r2SCAN-L gives Hf4TaSe10 [P-3m1] (remark: doubtful: it includes the strain energy of another functional's geometry) a formation energy of -1.34 eV/atom.

HSE06 gives tetragonal Ni2PtFe [I-4m2] a calculated band gap of 0.00 eV.

PBEsol gives monoclinic Nb2Ta4C5 [C2/m] a density of states within about 0.4 eV of the Fermi level of 0.339 states/eV per atom.

r2SCAN+D3(BJ)-ATM predicts that Re incorporated on the In sublattice in rh-In2O3 (1 out of 16) (remark: doubtful: the moment doesn't fit the electron count, so bands are partly filled on this k-mesh) has a calculated widest gap near the Fermi level of 1.809 eV and a calculated gap between filled and empty levels of 0.000 eV. In the lab, undoped In2O3 (corundum type, R-3c) shows a band gap of 3.0 eV (approximate).

r2SCAN+D3(BJ) predicts that Ga incorporated on the vanadium sublattice in zircon-type VScO4 [I41/amd] (1 out of 8) has a net spin moment of the cell of 2 μB and a largest spin moment on one atom of 0.357 μB.

PET-OMat-S (machine-learned potential) predicts that MgCd2SSe2 [P3m1] has a volume of 21.8 Å³/atom.

PBEsol predicts that a (010)-oriented monoclinic Be2MgSe3 surface [Cc] (17.3-Å-thick slab) has an electron affinity of 3.24 eV.

PBEsol predicts that tetragonal Ga2In2Ca4PN3 [I4mm] has a formation energy of -0.66 eV/atom.

r2SCAN+rVV10 gives a neutral Ti vacancy (6-fold site) in BaTi2AlO6 [Cm] (30-atom cell, from the pure elements) (remark: doubtful: it includes the strain energy of another functional's geometry) a formation energy of 5.15 eV.

v2-sregTM predicts that neutral antisite La on the Y sublattice in tetragonal Ga2Pd5YLa [P4/mmm] (supercell of 36 atoms) has a density of states within about 0.4 eV of the Fermi level of 0.516 states/eV per atom.

PBEsol predicts that a (001) film of In2Hf (thickness: approx. 13 Å) has a work function of 3.97 eV.

GAM gives Cd incorporated on the Ga sublattice in orthorhombic GaRu2Y5 [Fmmm] (1 out of 4) (remark: doubtful: it includes the strain energy of another functional's geometry) a substitution energy of 0.62 eV.

PBEsol predicts that rhombohedral Fe2O3 [R-3c] (remark: doubtful: the run may have ended in a false, metastable or unconverged electronic or spin state) has a calculated band gap of 0.00 eV. When Fe2O3 (R-3c) is measured, the band gap is 2.2 eV (hematite).

PBEsol predicts that P substituting for Te (site 1 of 3) in Y3GeTe2 [C2/m] (1 in 12) has a substitution energy of -0.53 eV.

PBEsol predicts that a (001)-oriented rock-salt YSe surface (11.4-Å-thick slab) has a work function of 2.93 eV.

r2SCAN predicts that tetragonal Pt2Rh2TiScMg2 [P-42m] has a volume of 15.5 Å³/atom.

PBEsol gives tetragonal Hg3ZnV12N2 [I4mm] a calculated band gap of 0.00 eV.

r2SCAN+SOC predicts that a (110)-oriented orthorhombic InTiHf3 surface [Cmcm] (8.1-Å-thick slab) has a work function of 3.85 eV.

SOGGA11 predicts that a neutral Sc self-interstitial in tetragonal Mn2Sc2CSi2 [I4/mmm] (supercell of 35 atoms) (remark: doubtful) has a net spin moment of the cell of 5.041 μB.

PBEsol predicts that monoclinic PtPdLa3Ge2 [C2/c] has a volume of 24.5 Å³/atom.

r2SCAN+D3(BJ) gives a (001)-oriented orthorhombic NbScB3 surface [Cmcm] (6.2-Å-thick slab) a calculated band gap of 0.00 eV.

rVV10 predicts that Hg substituting for Bi in GeBi2Te4 [R-3m] (1 in 8) has a substitution energy of 0.94 eV.

PBEsol gives the (010) surface of Ag7Cu3 [Amm2] (6.0 Å film) a surface energy of 1.24 J/m2.

r2SCAN gives Hf4TiVN4 [Cm] a density of states within about 0.4 eV of the Fermi level of 0.432 states/eV per atom, a shear modulus (Hill average) of 137.8 GPa, a Young's modulus (Hill average) of 343.1 GPa, an energy of mixing from Hf2TiN2 and Hf2VN2 in the C2/m structure of 10.18 meV/atom, a Poisson's ratio (Hill average) of 0.244 and a longitudinal speed of sound in a polycrystal of 6.001 km/s.

optPBE-vdW gives a (100)-oriented tetragonal Zn4Th surface [I4/mmm] (8.4-Å-thick slab) (remark: doubtful: it includes the strain energy of another functional's geometry) a surface energy of 1.32 J/m2.

PBEsol gives a (100)-oriented orthorhombic PdMgSr surface [Pnma] (11.3-Å-thick slab) a surface energy of 0.93 J/m2.

LDA gives orthorhombic ReWMoTaSe8 [Pmm2] (remark: doubtful: it includes the strain energy of another functional's geometry) an energy of mixing from TaMo2ReSe8 and TaW2ReSe8 in the Pmm2 structure of 0.984 meV/atom.

SOGGA gives rhombohedral Zn2Hg2CdSe5 [R3m] (remark: doubtful: it includes the strain energy of another functional's geometry) a formation energy of -0.39 eV/atom.

r2SCAN gives a (11-20)-oriented trigonal In2NiPt3La2 surface [P3m1] (4.6-Å-thick slab) a density of states within about 0.2 eV of the Fermi level of 0.519 states/eV per atom.

rVV10 predicts that Bi incorporated on the Hf sublattice in monoclinic TiZrHf2Se8 [C2/m] (1 out of 8) has a substitution energy of 3.38 eV.

r2SCAN predicts that Sb incorporated on the Se sublattice (3-fold site) in monoclinic V2Se3 [P21/m] (1 out of 18) has a substitution energy of 1.96 eV.

SevenNet-0 (machine-learned potential) predicts that neutral antisite Ag on the Te sublattice (4-fold site) in rhombohedral AgScTe2 [R3m] (28-site supercell, all Δμ = 0 relative to the elemental phases) has a formation energy of 2.36 eV.